Simulation summary

S-decorated O vacancy near the interface of amorphous SiO2 on amorphous InGaZnO4 (interface model 2) (depth in a-SiO2 = 1.7 Å, relative to interface 1) was studied in TASK (remark: one site in one model; a metastable level in HSE06; the same calculation in HSE06 missed its lab check), where its defect level (+2/+1) above EV of a-InGaZnO4 equals 1.16 eV.

an O-vacancy defect with NH added, near the a-Al2O3/a-InGaZnO4 heterointerface (depth in a-InGaZnO4 = 1.5 Å, relative to interface 1) was studied in HISS (remark: one site in one model; the glass itself may hold the carrier; the same calculation in HSE06 missed its lab check), where its defect level (+2/0) above EV of a-InGaZnO4 equals 2.64 eV.

vacant O site near the boundary between non-crystalline HfO2 and non-crystalline InGaZnO4 (d = 4.1 Å from interface 2 into a-InGaZnO4, first shell 1 Ga / 3 In) was studied in TASK (remark: one site in one model; the glass itself may hold the carrier; the defect moves or rebonds away from this site; a nearby site is lower; a lower state of another sort isn't counted; a lower structure may be missing; the same calculation in HSE06 missed its lab check), where its defect level (+2/0) above EV of a-InGaZnO4 equals 2.39 eV.